Simulation summary

[r2SCAN] amorphous InGaZnO₄ generated with a cooling rate of 270 K/ps, O atom (bonded to 1 In and 2 Ga; 3.52 Å from the defect) at an O vacancy holding one H (charge -1; as H on metal; the missing O was bonded to 2 In and 1 Ga; nearest metals Zn at 1.5 Å, In at 1.9 Å, Zn at 2.1 Å, Zn at 2.6 Å and Ga at 3.0 Å) (remark: such values missed their lab check; a learned potential made the glass; metals trap two of the electrons, and in HSE06 such forms are almost never as stable as charge +1; includes a lasting rearrangement of the glass): C_Q(¹⁷O) = 3.22 MHz, asymmetry parameter η of the electric field gradient tensor = 0.38